crystal, symmetry, system, method, remark, result
Si, -, "defect pair of N on a lattice site and S on a lattice site, charge +1, C3v symmetry, local vibrational mode: the only one, 2-fold degenerate", DFT-r2SCAN, -, "fractional contribution of the defect's nitrogen atom to the kinetic energy of the mode 0.79; squared amplitude of the normalised mass-weighted eigenvector on a Si atom 1.83 Å from the defect N, larger of 2 such values 0.07; fraction of the mode's kinetic energy on a Si atom 1.83 Å from the defect's N atom (smaller fraction of 2 such atoms) 0.07; mode KE fraction on one Si (1.84 Å from defect N) 0.07"
InGaZnO4, P2/m, "interstitial H next to interstitial O, Ga and Zn ordered in rows, charge -1, C1 but nearly Cs symmetry, local vibrational mode: the highest of 4 found about its light atoms, mainly a stretch of O-H", DFT-r2SCAN, "the defect has a further local mode, which wasn't calculated", fractional contribution of the defect's hydrogen atom to the kinetic energy of the mode 0.95; fractional contribution of the defect's oxygen atom to the kinetic energy of the mode 0.05
α-quartz SiO2, "P3_221, no. 154", "defect pair of Al replacing Si and C replacing Si, charge 0, C1 symmetry, local vibrational mode: the highest of 2, mainly a stretch of O-C", DFT-r2SCAN, -, "fractional contribution of the defect's carbon atom to the kinetic energy of the mode 0.67; modal KE fraction (O neighbour, 1.24 Å from defect C) 0.30; vibration angle of the defect's C atom with respect to the c-axis 47 deg"
monoclinic HfO2, "P2_1/c, no. 14", "defect pair of a Hf vacancy defect and interstitial H, charge -1, at a 3-fold site of O, C1 symmetry, local vibrational mode: the highest of 3, mainly a stretch of O-H", DFT-r2SCAN, the structure may be metastable in r2SCAN; the structure changed as it relaxed, "fractional contribution of the defect's hydrogen atom to the kinetic energy of the mode 0.94; modal KE fraction (O neighbour, 0.97 Å from defect H) 0.06"
cubic In2O3, -, "native O interstitial, charge 0, C1 symmetry, local vibrational mode: the only one, mainly a stretch of O-O", DFT-r2SCAN, -, mode kinetic energy fraction on O at 1.49 Å from the defect's O 0.51; fractional contribution of the defect's oxygen atom to the kinetic energy of the mode 0.48; angle of the mode eigenvector to a ⟨110⟩ axis at the defect's oxygen atom 18 deg
cubic diamond (C), -, "interstitial N, charge +1, C2 but nearly C2v symmetry, local vibrational mode: the 2nd highest of 3, mostly of atoms other than the defect's N", DFT-r2SCAN, -, mode KE fraction on one C (1.25 Å from defect N) 0.50; fraction of the mode's kinetic energy on a nearby C atom (larger contribution of 2 such atoms) 0.24; fraction of the mode's kinetic energy on a nearby C atom (smaller contribution of 2 such atoms) 0.21
α-Al2O3, R-3c, "C on O's site next to N on O's site, charge +3, C1 symmetry, local vibrational mode: the 2nd highest of 2, shared by the defect's C and N", DFT-r2SCAN, may lie within the host's longitudinal optical band, "fractional contribution of the defect's carbon atom to the kinetic energy of the mode 0.34; fractional contribution of the defect's nitrogen atom to the kinetic energy of the mode 0.30; modal KE fraction (O neighbour, 1.47 Å from defect C) 0.11; modal KE fraction (Al neighbour, 1.93 Å from defect N) 0.02; vibration angle of the defect's C atom with respect to the c-axis 38 deg"
wurtzite GaN, P63mc, "Mn on Ga's site next to interstitial H, charge +1, Cs symmetry, local vibrational mode: the highest of 4, mainly a stretch of N-H", DFT-r2SCAN, -, "fractional contribution of the defect's hydrogen atom to the kinetic energy of the mode 0.94; modal KE fraction (N neighbour, 1.02 Å from defect H) 0.06; vibration angle of the defect's H atom with respect to the c-axis 3 deg"
cubic Y2O3, -, "defect pair of Ge replacing Y and N replacing O, charge 0, C1 symmetry, local vibrational mode: the only one found about its light atoms, mainly a stretch of Ge-N", DFT-r2SCAN, "the defect has a further local mode, which wasn't calculated", "fractional contribution of the defect's nitrogen atom to the kinetic energy of the mode 0.81; mode KE fraction on one Ge (1.83 Å from defect N) 0.07; modal KE fraction (O neighbour, 2.97 Å from defect N) 0.03; angle of the mode eigenvector to a ⟨111⟩ axis at the defect's nitrogen atom 8 deg"
2H-MoS2, P63/mmc, "N on S's site next to Nb on Mo's site, 2H polytype, at the measured lattice, charge 0, Cs symmetry, local vibrational mode: the 2nd highest of 4", DFT-r2SCAN, -, fractional contribution of the defect's nitrogen atom to the kinetic energy of the mode 0.92; mode KE fraction on one Nb (2.02 Å from defect N) 0.04; vibration angle of the defect's N atom with respect to the c-axis 78 deg
beta-Si3N4, P63/m, "C on N's site next to interstitial O, charge +1, Cs symmetry, local vibrational mode: the 2nd highest of 2, in a phonon gap", DFT-r2SCAN, -, fractional contribution of the defect's oxygen atom to the kinetic energy of the mode 0.31; mode KE fraction on one Si (1.63 Å from defect O) 0.30; fractional contribution of the defect's carbon atom to the kinetic energy of the mode 0.26; vibration angle of the defect's O atom with respect to the c-axis 89 deg
zircon-type HfSiO4, -, "defect pair of Al replacing Si and interstitial H, charge 0, C1 symmetry, local vibrational mode: the 2nd highest of 4, a bend or wag of H across its bond to O", DFT-r2SCAN, may lie within the host's longitudinal optical band, "fractional contribution of the defect's hydrogen atom to the kinetic energy of the mode 0.89; modal KE fraction (O neighbour, 0.98 Å from defect H) 0.04; vibration angle of the defect's H atom with respect to the c-axis 75 deg"
4H-SiC, -, "defect pair of a native C interstitial and interstitial N, 4H polytype, charge -1, C1 symmetry, local vibrational mode: the highest of 7, shared by the defect's N and C", DFT-r2SCAN, -, fractional contribution of the defect's nitrogen atom to the kinetic energy of the mode 0.47; fractional contribution of the defect's carbon atom to the kinetic energy of the mode 0.30; mode KE fraction on one C (1.45 Å from defect N) 0.07; fractional contribution to the mode kinetic energy from one C neighbor 1.51 Å from the defect's C 0.07; mode KE fraction on one Si (1.65 Å from defect N) 0.04; mode KE fraction on one Si (1.71 Å from defect N) 0.04
zinc-blende Si0.5Ge0.5, "F-43m, no. 216", "defect pair of interstitial H and interstitial H, an ordered alloy, charge 0, C2v symmetry, local vibrational mode: the 4th highest of 4, mainly a rattling of the whole H2 molecule", DFT-r2SCAN, -, mode kinetic energy fraction on one of the two defect H atoms 0.49; proportion of the vibrational mode's kinetic energy carried by the other atom of the defect's H pair 0.48; angle between ⟨110⟩ and the displacement of one of the two H atoms in the defect 5 deg
anatase TiO2, -, "defect pair of F replacing O and interstitial H, charge +2, C1 but nearly Cs symmetry, local vibrational mode: the 2nd highest of 2, a bend or wag of H across its bond to O", DFT-r2SCAN, the defect's name may not fit its relaxed structure, "fractional contribution of the defect's hydrogen atom to the kinetic energy of the mode 0.82; modal KE fraction (O neighbour, 0.98 Å from defect H) 0.05; vibration angle of the defect's H atom with respect to the c-axis 87 deg"
monoclinic Ga2O3, -, "defect pair of Hf replacing Ga and N replacing O, charge 0, at a 4-fold site of O and a 6-fold site of Ga, C1 symmetry, local vibrational mode: the only one, mainly a stretch of Ga-N", DFT-r2SCAN, may lie within the host's longitudinal optical band, fractional contribution of the defect's nitrogen atom to the kinetic energy of the mode 0.69; fraction of the mode's kinetic energy on a nearby O atom 0.10; mode KE fraction on one Ga (1.85 Å from defect N) 0.03
Ge, -, "defect pair of N on a lattice site and Si on a lattice site, at the measured lattice, charge 0, Cs symmetry, local vibrational mode: the 5th highest of 5", DFT-r2SCAN, -, mode KE fraction on one Ge (2.42 Å from defect Si) 0.02; angle of the mode eigenvector to a ⟨111⟩ axis at the defect's silicon atom 21 deg
monoclinic ZrO2, -, "defect pair of C replacing O and C replacing O, charge +4, at a 3-fold site of O, C1 symmetry, local vibrational mode: the highest of 3, shared by the defect's C and C", DFT-r2SCAN, -, proportion of the vibrational mode's kinetic energy carried by the other atom of the defect's C pair 0.53; mode kinetic energy fraction on one of the two defect C atoms 0.46
rutile SnO2, P42/mnm, "interstitial H, charge +1, Cs symmetry, local vibrational mode: the highest of 3, mainly a stretch of O-H", DFT-r2SCAN, -, "fractional contribution of the defect's hydrogen atom to the kinetic energy of the mode 0.94; modal KE fraction (O neighbour, 0.99 Å from defect H) 0.06; vibration angle of the defect's H atom with respect to the c-axis 90 deg"
ordered Hf0.5Zr0.5O2, "Pc, no. 7", "defect pair of interstitial H and a native O interstitial, polar orthorhombic phase, Hf and Zr in alternate (001) planes, charge +1, at a 3-fold site of O, C1 symmetry, local vibrational mode: the highest of 4, mainly a stretch of O-H", DFT-r2SCAN, -, "fractional contribution of the defect's hydrogen atom to the kinetic energy of the mode 0.94; modal KE fraction (O neighbour, 0.97 Å from defect H) 0.06"
sinoite (Si2N2O), -, "defect pair of P replacing Si and interstitial H, charge -2, C1 symmetry, local vibrational mode: the 2nd highest of 2, a bend or wag of H across its bond to N", DFT-r2SCAN, may depend on the cell's size and k-points, "fractional contribution of the defect's hydrogen atom to the kinetic energy of the mode 0.83; modal KE fraction (N neighbour, 1.07 Å from defect H) 0.14"
InP, -, "defect pair of Si replacing In and an In vacancy defect, charge -2, Cs symmetry, local vibrational mode: the 6th highest of 6 found about its light atoms, in a phonon gap", DFT-r2SCAN, further local modes may be missing, "fractional contribution of the defect's silicon atom to the kinetic energy of the mode 0.27; squared amplitude of the normalised mass-weighted eigenvector on a P atom 2.34 Å from the defect Si, larger of 2 such values 0.21; fraction of the mode's kinetic energy on a P atom 2.34 Å from the defect's Si atom (smaller fraction of 2 such atoms) 0.16; mode KE fraction on one P (2.33 Å from defect Si) 0.03; mode KE fraction on one P (2.25 Å from defect Si) 0.03; angle of the mode eigenvector to a ⟨110⟩ axis at the defect's silicon atom 7 deg"